First-principles data

Q: What does TASK give for V_Si near the SiO2/4H-SiC(1-100) interface (site coordinated to 4 C in the 4H-SiC layer, at a distance of 2.8 Å from interface 1) (remark: one site in one model; shallow levels aren't counted; the defect moves or rebonds away from this site)?
A: The equilibrium charge state for E_F = E_VBM of 4H-SiC is 2 e and the most stable charge state when E_F lies at the CBM of 4H-SiC is -3 e.